Calculated properties

Within DFT-HSE06, the N_S defect in Zn2OS (I-42d, #122) (remark: further charges may be stable) is found to have a transition level above valence band (+2/+1) of 0.51 eV, a transition level below conduction band (+2/+1) of 2.05 eV, a transition level above valence band (+1/-1) of 0.88 eV and a transition level below conduction band (+1/-1) of 1.68 eV. The Mg_In defect in ordered In0.5Al0.5P (I-42d, #122) was studied in DD-RSH-CAM, where its transition level above valence band (0/-1) equals 0.05 eV and its transition level below conduction band (0/-1) equals 2.42 eV. Sc_Si–Be_Si in 4H-carborundum was studied in DFT-r2SCAN (remark: Be_Si–Sc_Si(+1) can rearrange into a lower defect; Be_Si–Sc_Si can rearrange into a lower defect), where its transition level above valence band (+1/0) equals -0.10 eV. Within DD-RSH-CAM, S vacancy in IrSiS (P21/c) is found to have a transition level above valence band (+2/+1) of 0.43 eV, a transition level below conduction band (+2/+1) of 1.19 eV, a transition level above valence band (+1/0) of 0.56 eV, a transition level below conduction band (+1/0) of 1.06 eV, a transition level above valence band (0/-1) of 1.21 eV and a transition level below conduction band (0/-1) of 0.41 eV. The N_O defect in SrCa3Hf4O12 (Pm, #6) (Wyckoff 2c, x = 0.69, y = 0.31, z = 0.66) was studied in DD-RSH-CAM (remark: further charges may be stable), where its transition level above valence band (0/-1) equals 3.30 eV and its transition level below conduction band (0/-1) equals 4.21 eV. Within DFT-HSE06, Zr_Hf–S_O in baddeleyite-type hafnium(IV) oxide (remark: S_O–Zr_Hf(+6) has rearranged away from the named sites; S_O–Zr_Hf(+6) may not be converged) is found to have a transition level above valence band (+6/+4) of 0.93 eV and a transition level below conduction band (+6/+4) of 4.76 eV. Within r2SCAN with HSE06 band edges, the Cu_i defect in Cs(NH3)NH2 (Pnma, #62) is found to have a transition level above valence band (+1/-1) of 3.62 eV and a transition level below conduction band (+1/-1) of 0.31 eV. V_P–Zn_In in indium monophosphide was studied in DFT-r2SCAN, where its transition level above valence band (+2/0) equals 0.21 eV.